Relaxed structures from a DFT study of S on P's site next to a vacancy of Ga in GaP (F-43m)

They can include metastable forms, forms that only their symmetry keeps from distorting, and reference structures, such as a clean host or a free molecule. Many lattices were held, and may come from another functional. Learned potentials proposed many of the starting structures, and made any amorphous part.

A supercell with the defect (107 Ga, 107 P and 1 S atoms, charge -1, net moment 1 μB), relaxed in HSE06:
215
Lattice="0 0 16.3558 0 16.3559 0 -16.3559 0 0" pbc="T T T"
Ga -10.909 0.004 0.001
Ga -5.444 0.005 0
Ga 0.001 0 0.004
Ga -13.635 2.747 0.006
Ga -8.176 2.732 0.002
Ga -2.713 2.753 0.017
Ga -10.911 5.459 0.003
Ga -5.428 5.468 0.018
Ga -13.657 8.178 0.041
Ga -8.172 8.182 0
Ga -13.642 13.616 0.007
Ga -16.332 5.568 0.088
Ga -2.657 8.28 0.062
Ga -0.077 10.84 0.064
P -14.994 1.37 1.365
P -9.542 1.367 1.364
P -4.079 1.37 1.365
P -12.271 4.101 1.372
P -6.808 4.094 1.363
P -1.35 4.128 1.387
P -9.537 6.817 1.361
P -4.059 6.842 1.368
P -6.808 9.544 1.36
P -12.249 9.552 1.353
P -14.998 12.246 1.351
P -9.533 12.273 1.36
P -4.085 12.262 1.363
P -12.27 14.992 1.36
P -6.809 14.998 1.363
P -1.359 14.986 1.361
P -15.02 6.951 1.489
P -1.223 9.411 1.49
Ga -2.656 10.84 2.624
Ga -13.633 0 2.725
Ga -10.909 2.733 2.725
Ga -5.454 2.723 2.725
Ga 0.001 2.737 2.73
Ga -13.646 5.511 2.701
Ga -8.178 5.453 2.724
Ga -10.905 8.182 2.722
Ga -5.444 8.177 2.727
Ga -13.659 10.86 2.73
Ga -8.172 10.904 2.722
Ga -16.348 13.606 2.718
Ga -10.911 13.623 2.723
Ga -5.442 13.623 2.717
Ga -8.18 16.354 2.723
Ga -2.719 16.35 2.722
Ga -2.747 5.453 2.753
P -15.023 9.407 3.947
P -12.275 1.37 4.089
P -6.813 1.357 4.09
P -1.36 1.363 4.088
P -15 4.119 4.078
P -9.536 4.085 4.09
P -4.101 4.081 4.105
P -12.249 6.812 4.093
P -6.816 6.815 4.089
S -1.38 6.795 4.107
P -9.537 9.543 4.087
P -4.058 9.535 4.061
P -1.365 12.237 4.059
P -12.275 12.253 4.075
P -6.804 12.261 4.087
P -14.994 14.987 4.083
P -9.544 14.99 4.087
P -4.08 14.985 4.086
Ga -16.328 10.812 5.333
Ga -13.643 2.744 5.445
Ga -10.898 5.454 5.45
Ga -13.647 8.207 5.392
Ga -10.911 10.902 5.445
Ga -5.428 10.885 5.435
Ga -13.635 13.611 5.441
Ga -8.174 13.623 5.446
Ga -2.706 13.605 5.429
Ga -16.352 16.35 5.447
Ga -5.446 16.345 5.448
Ga -10.912 16.354 5.448
Ga -8.18 2.719 5.452
Ga -2.728 2.715 5.455
Ga -5.468 5.446 5.458
Ga -0.025 5.444 5.461
Ga -8.178 8.179 5.451
Ga -2.745 8.151 5.45
P -14.994 1.365 6.811
P -9.546 1.359 6.815
P -4.09 1.354 6.819
P -12.267 4.092 6.812
P -6.822 4.081 6.823
P -1.375 4.08 6.824
P -14.999 6.827 6.785
P -9.536 6.814 6.819
P -4.1 6.799 6.822
P -12.27 9.533 6.804
P -6.808 9.541 6.809
P -1.349 9.516 6.775
P -15.007 12.221 6.766
P -9.542 12.264 6.81
P -4.08 12.26 6.804
P -12.274 14.985 6.809
P -6.813 14.988 6.812
P -1.36 14.983 6.805
Ga -2.712 10.886 8.15
Ga -16.35 13.603 8.149
Ga -16.354 2.722 8.181
Ga -10.909 2.727 8.177
Ga -5.45 2.722 8.182
Ga -2.728 5.449 8.189
Ga -13.643 5.459 8.16
Ga -8.18 5.452 8.185
Ga -16.354 8.173 8.166
Ga -10.909 8.179 8.171
Ga -5.454 8.179 8.181
Ga -13.635 10.899 8.157
Ga -8.176 10.902 8.172
Ga -10.906 13.627 8.173
Ga -5.445 13.622 8.17
Ga -2.719 16.346 8.175
Ga -13.632 16.353 8.173
Ga -8.178 16.352 8.175
P -12.271 1.363 9.541
P -6.816 1.361 9.543
P -1.363 1.361 9.543
P -14.993 4.093 9.538
P -9.546 4.089 9.545
P -4.09 4.085 9.549
P -12.275 6.815 9.534
P -6.813 6.814 9.547
P -1.36 6.816 9.541
P -14.994 9.539 9.533
P -9.542 9.54 9.537
P -4.079 9.539 9.533
P -12.274 12.264 9.532
P -6.812 12.265 9.536
P -1.359 12.255 9.527
P -14.997 14.983 9.528
P -9.543 14.992 9.538
P -4.087 14.989 9.538
Ga -10.905 0.001 10.903
Ga -5.448 -0.001 10.904
Ga -13.632 2.731 10.907
Ga -8.178 2.728 10.907
Ga -2.72 2.728 10.913
Ga -16.352 5.457 10.909
Ga -10.912 5.456 10.906
Ga -5.446 5.456 10.914
Ga -13.633 8.179 10.904
Ga -8.18 8.181 10.905
Ga -2.719 8.182 10.909
Ga -10.909 10.903 10.899
Ga -5.444 10.904 10.898
Ga 0.001 10.899 10.904
Ga -13.633 13.627 10.9
Ga -8.176 13.629 10.9
Ga -2.719 13.624 10.897
Ga -16.354 16.354 10.905
P -14.997 1.375 12.277
P -9.543 1.366 12.268
P -4.087 1.365 12.27
P -12.274 4.095 12.275
P -6.814 4.091 12.272
P -1.361 4.098 12.276
P -14.994 6.821 12.272
P -9.544 6.817 12.27
P -4.081 6.818 12.274
P -12.27 9.544 12.267
P -6.809 9.541 12.261
P -1.359 9.543 12.273
P -14.993 12.267 12.266
P -9.543 12.269 12.261
P -4.085 12.267 12.262
P -12.271 14.996 12.264
P -6.815 14.995 12.265
P -1.36 14.993 12.267
Ga -13.633 0.004 13.633
Ga -8.177 0.003 13.63
Ga -2.72 0.006 13.635
Ga -10.907 2.731 13.633
Ga -5.445 2.733 13.638
Ga -13.635 5.463 13.648
Ga -8.175 5.457 13.637
Ga -10.91 8.182 13.636
Ga -5.442 8.187 13.636
Ga -13.641 10.898 13.643
Ga -8.173 10.907 13.623
Ga -2.725 10.909 13.641
Ga -10.907 13.631 13.629
Ga -5.446 13.633 13.627
Ga -0.004 13.623 13.637
Ga -16.351 2.754 13.656
Ga -2.707 5.474 13.653
Ga -16.349 8.186 13.652
P -12.274 1.373 14.996
P -6.813 1.368 14.994
P -1.36 1.377 15.004
P -15.007 4.137 15.038
P -9.543 4.094 14.996
P -4.081 4.099 14.999
P -12.275 6.829 15.006
P -6.804 6.817 14.998
P -1.366 6.846 15.021
P -9.533 9.545 14.987
P -4.086 9.541 14.997
P -14.999 9.554 15.013
P -12.266 12.27 14.99
P -6.815 12.273 14.987
P -1.355 12.26 14.999
P -14.993 14.993 14.993
P -9.543 14.999 14.991
P -4.085 14.997 14.992
Ga -5.443 10.911 16.349
Ga -10.896 10.908 16.352
Ga -8.173 13.637 16.353
Ga -2.725 13.619 16.351
